Task: estimate the r²SCAN+rVV10 result for a single ruthenium adatom supported on monolayer PtS2 in the 1T phase (remark: this method missed its lab check on barriers; a lower site may have been missed; the adatom is metastable, as it's lower once it enters or rearranges the surface; it may sink or react before it hops; functionals disagree on its spin).
Answer: adatom migration barrier for hopping in the most favourable direction 0.580 eV

Task: estimate the rev-vdW-DF2 result for a single nickel adatom supported on monolayer HfSe2 in the 1T phase (remark: the same calculation in r2SCAN+rVV10 missed its lab check on barriers).
Answer: adatom migration barrier for hopping in the most favourable direction 0.888 eV

Task: estimate the r²SCAN+rVV10 result for a single platinum atom on the (10-10) face of ruthenium (remark: this method missed its lab check on barriers; the slab's magnetism may be an artefact).
Answer: adatom migration barrier for hopping in the most favourable direction 0.451 eV, E_d (hopping, second easiest direction) 1.264 eV and barrier for replacement of a surface-layer atom by the adatom (exchange process) 1.910 eV

Task: estimate the r²SCAN+rVV10 result for a lone Ti atom adsorbed on Au(111) with both in-plane lattice constants expanded by 1.5% (remark: not checked against measurements).
Answer: adatom migration barrier for hopping in the most favourable direction 0.050 eV and barrier for replacement of a surface-layer atom by the adatom (exchange process) 0.257 eV

Task: estimate the PBEsol result for a lone Ni atom adsorbed on W(110) with both in-plane lattice constants expanded by 3% (remark: not checked against measurements).
Answer: adatom migration barrier for hopping in the most favourable direction 0.500 eV

Q: What does RPBE give for a single boron atom on the (111) face of nickel (remark: the same calculation in r2SCAN+rVV10 missed its lab check on barriers)?
A: The adatom migration barrier for hopping in the most favourable direction is 0.194 eV.

Q: What does RPBE give for a single silicon atom on the (100) face of molybdenum (remark: the same calculation in r2SCAN+rVV10 missed its lab check on barriers)?
A: The adatom migration barrier for hopping in the most favourable direction is 1.524 eV, the E_d (hopping, second easiest direction) is 1.879 eV and the barrier for replacement of a surface-layer atom by the adatom (exchange process) is 1.806 eV.

Q: What does r²SCAN+rVV10 give for a single titanium atom on the (100) face of silver (remark: this method missed its lab check on barriers)?
A: The adatom migration barrier for hopping in the most favourable direction is 0.559 eV and the barrier for replacement of a surface-layer atom by the adatom (exchange process) is 0.566 eV.